the reaction 1/2 [RhCl(CO)2]2(g) + 4/3 SiH3CH3(g) → RhSi(s) + 1/3 SiHCl3(g) + 2 CO(g) + 11/6 H2(g) + 4/3 CH3(g) | rev-vdW-DF2 (remark: this method missed its lab check, putting depositions too far uphill) | free energy of reaction, ΔGr, at 200 °C and a partial pressure of 1 bar for each gas -0.56 eV
surface reaction SiClOCH(CH3)2* → CH3CH(CH3)O* + SiCl* on C54 TiSi2(131) (Si/Ti termination, a < b < c setting) | r²SCAN+rVV10//rev-vdW-DF2 (remark: the same calculation in rev-vdW-DF2 missed its lab check) | forward barrier Ea,fwd, referenced to the adsorbed reactant 0.52 eV
the reaction Si2H6* → SiH3SiH2* + H* on Si-terminated tetragonal WSi2(112) precovered with 6.4 Br per nm², 1.24 nm² cell | RPBE//rev-vdW-DF2 (remark: the layer has a lower arrangement that the search missed; the saddle has no imaginary mode on a rigid slab; the surface itself rearranges; the saddle is mainly another motion than the bond's breaking) | saddle-point energy with respect to the gaseous reactant 2.09 eV | ΔEa,app (covered − clean), with gas-phase reference states 1.49 eV
near-interface Si dangling bond (back bonds: 2 Si, 1 O) in SiO2 on Si(001), 1.2 Å into the Si from interface 1, total charge 0, reaction: Si• + NH3 → Si-NH2 + H | RPBE (remark: one path at one site in one model; the bonds that change differ from those named; the released atom ends up bonded, not free; only one step of a longer route, starting from an intermediate; not checked against measurements) | ETS relative to neutral DB + NH3(g) 0.62 eV